First-principles data

compound & symmetry & case & theory & shortest interatomic distance to Se at the core in charge state 0 [angstrom] & Löwdin atomic charge of Se at the dislocation core (defect charge state 0) [e] & distance r from the core center, most stable site, charge state 0 [angstrom] & excess Voronoi volume of its most stable site in the clean dislocation core, for charge state 0 [%] \\
\hline
Si & Fd-3m & Se on Si's site at the 90° Shockley partial, Burgers vector 1/6⟨112⟩, line along ⟨110⟩, glide plane (111), core structure: glide set, with the double-period reconstruction, one defect per 15.4 Å of line & DFT-r2SCAN & 2.34 & -0.09 & 0.6 & 0.8 \\